First-principles data

With DFT-HSE06, we obtain for Ca$_{3}$Ag (P$\bar{6}$m2, #187) a formation energy per atom of 0.0 eV atom⁻¹.